an extra Sr atom in organosilicate glass (SiCOH) with CH2 as a quarter of its bridges, charge +2, mean over cells' lowest sites | DFT-r2SCAN (remark: this method missed its lab check; the glass is a bond-switching model) | distance between Sr and the closest atom 2.53 Å
an extra Sr atom in hydrogenated amorphous silicon carbonitride (SiCN:H) with 39% H, charge +2, mean over cells' lowest sites | DFT-r2SCAN (remark: this method missed its lab check; the glass is a bond-switching model) | distance between Sr and the closest atom 2.49 Å